{"compound": "Sc2FeAuC (scandium iron gold carbide)", "space_group": "P4/mmm, no. 123", "method": "r2SCAN", "elastic constant C11 [GPa]": 256, "elastic constant C12 [GPa]": 48.6, "elastic constant C13 [GPa]": 62.6, "elastic constant C33 [GPa]": 322, "elastic constant C44 [GPa]": 55.2, "elastic constant C66 [GPa]": 60.4}
{"compound": "Sn3BrF5", "space_group": "P21/c", "method": "r2SCAN", "first-order pressure coefficient of the electronic gap [meV/GPa]": -109, "calculated change in band gap per unit volumetric strain [eV]": 1.94, "calculated change in the smallest direct energy gap per unit volumetric strain [eV]": 2.41, "bulk modulus [GPa]": 17.7}
{"compound": "Cs2Mg3S4", "space_group": "Ibam", "method": "r2SCAN+rVV10", "hole eff. mass (c direction) [m_0]": 1.8, "hole effective mass along the b axis [m_0]": 3.4, "m_h* along a [m_0]": 4.2}
{"compound": "intermetallic NiCu5Au6", "space_group": "Immm, no. 71", "method": "r2SCAN", "ε″ (interband, 3 eV)": 7.8, "ε″ (interband, 5 eV)": 4.9}
{"compound": "CaMg6VO8", "space_group": "P4/mmm", "method": "r2SCAN+U", "total magnetic moment per atom [Bohr magnetons per atom]": 0.00}
{"compound": "intermetallic Ca2YAg3", "space_group": "Cmmm, no. 65", "method": "r2SCAN", "plasma energy [eV]": 4.84, "root mean square (RMS) electron velocity on the Fermi surface [×10⁵ m/s]": 5.84, "λ × ρ_0 [×10⁻¹⁶ Ω m²]": 13.4, "minimum plasma frequency [eV]": 4.01, "maximum plasma frequency [eV]": 5.29, "resistivity scaling figure of merit ρλ for the best axis [×10⁻¹⁶ Ω m²]": 11.1}
{"compound": "KMoO(P2O7)", "space_group": "P21/c, no. 14", "method": "r2SCAN+U", "mean K Bader volume [Å3]": 20.3, "mean Mo Bader volume [Å3]": 9.7, "mean P Bader volume [Å3]": 2.9, "mean O Bader volume [Å3]": 16.5}
{"compound": "Li4Sm3Ge4 (lithium samarium germanide)", "space_group": "Immm, no. 71", "method": "r2SCAN", "ε″ (interband, 3 eV)": 14, "ε″ (interband, 5 eV)": 9.5}
{"compound": "intermetallic LaPtGa6", "space_group": "P4/mmm, no. 123", "method": "r2SCAN", "total DOS at the Fermi energy calculated with SOC [per eV per atom]": 0.28}
{"compound": "C10H18MnN2O8", "space_group": "P21/c, no. 14", "method": "r2SCAN+rVV10 shifted to the HSE06 gap", "n (λ = 589 nm, E at 47° to a)": 1.53, "refractive index along the b axis at 589 nm": 1.71, "n at 589 nm along the indicatrix axis 22° from the crystallographic c axis": 1.71}
{"compound": "intermetallic LaRu2Al10", "space_group": "Cmcm, no. 63", "method": "r2SCAN", "G-modulus [GPa]": 79.9, "modulus of elasticity in tension [GPa]": 196, "Poisson's coefficient ν": 0.23, "crystallographic density D_x [g/cc]": 4.72, "bulk modulus [GPa]": 119, "universal anisotropy index A^U": 0.12}
{"compound": "ScZrInGa", "space_group": "P4mm", "method": "r2SCAN", "remark": "metallic, and in good metals electrons carry most of the heat", "κ_e (Wiedemann–Franz, 300 K) [W/m·K]": 18, "K/μ": 2.19, "longitudinal sound velocity [km s⁻¹]": 4.70, "transverse elastic wave velocity v_t [km s⁻¹]": 2.50, "mean acoustic wave velocity [km s⁻¹]": 2.79, "θ_Debye [K]": 305, "κ_L,min [W/m·K]": 0.72}
{"compound": "GdAuAs2 (gadolinium gold arsenide)", "space_group": "Pnma, no. 62", "method": "r2SCAN", "bulk modulus K [GPa]": 78}
{"compound": "C6H14N4O4S", "space_group": "C2/c, no. 15", "method": "r2SCAN+rVV10", "convex hull distance ΔE_hull [meV per atom]": 143, "atomization energy per atom [eV per atom]": 4.33, "crystallographic density D_x [g/cc]": 1.65}
{"compound": "intermetallic Ni2Cu3Al3", "space_group": "P-62m, no. 189", "method": "r2SCAN", "unscreened free-carrier plasma energy ħω_p [eV]": 5.74, "minimum unscreened ħω_p over polarizations [eV]": 5.67, "energy of the lowest plasmon mode [eV]": 16.91, "LSPR quality factor −ε′/ε″ (λ = 633 nm)": 0.27, "solar-weighted absorptance of an optically thick sample [%]": 37, "VLT (10 nm film) [%]": 22}
{"compound": "intermetallic CrPt6Zn", "space_group": "P4/mmm, no. 123", "method": "r2SCAN", "Cr spin moment magnitude (with SOC) [Bohr magnetons]": 3.02}